DFT results

* amorphous Al2O3 with 7.2 OH per nm², surface Al atom (bonded to 5 O, and to N of the adsorbate; 2.0 Å below the adsorbate-free surface's top heavy atom) beside intact adsorbed aniline, coverage 0.90 per nm²: r2SCAN ΔSCF on r2SCAN+rVV10 geometries (remark: one small patch, and a learned potential made the glass; the surface is metastable, as it has a lower form) Al 2p3/2 BE shift from the substrate signal 0.56 eV, Al 2p3/2 CLS in the initial-state approximation, relative to the substrate peak 0.53 eV, final-state (screening) contribution to the Al 2p3/2 binding energy shift from the substrate line 0.03 eV
* bare, unpassivated (110) RuAl, Al atom (bonded to H and N, and to 2 Ru of the surface) of intact adsorbed AlH3(NMe3), adsorption density 1.00 nm⁻²: r2SCAN ΔSCF on r2SCAN+rVV10 geometries (remark: not checked against measurements; partly dissociated, with a bond stretched by over 18%) core-level Al 2p3/2 binding-energy shift (relative to Al bonded to 3 H and N in gaseous AlH3(NMe3), after adding the adsorbate-free surface's work function) -0.97 eV, initial-state part of the Al 2p3/2 shift (relative to Al bonded to 3 H and N in gaseous AlH3(NMe3), after adding the adsorbate-free surface's work function) 1.76 eV, final-state (screening) part of the Al 2p3/2 shift (relative to Al bonded to 3 H and N in gaseous AlH3(NMe3), after adding the adsorbate-free surface's work function) -2.73 eV
* bare AlN(10-10), surface Al atom (bonded to 3 N, and to Cl of the adsorbate; level with the adsorbate-free surface's top heavy atom) beside reacted MoO2Cl2 (split into ClMoO2 (on Al and N) and Cl (on Al)), coverage 1.08 per nm²: HSE06 ΔSCF on r2SCAN+rVV10 geometries (remark: its lab check passed, but had no case like this; other products may be lower) Al 2p3/2 BE shift from the substrate signal 0.77 eV
* bare NiAl(110), surface Al atom (bonded to 6 Ni and 4 Al, and to F of the adsorbate; 0.1 Å above the adsorbate-free surface's top heavy atom) beside intact adsorbed SiMe3F, coverage 1.08 per nm²: r2SCAN ΔSCF on r2SCAN+rVV10 geometries (remark: its lab check passed, but had no case like this) Al 2p3/2 BE shift from the substrate signal 0.43 eV, Al 2p3/2 CLS in the initial-state approximation, relative to the substrate peak 0.61 eV, final-state (screening) contribution to the Al 2p3/2 binding energy shift from the substrate line -0.18 eV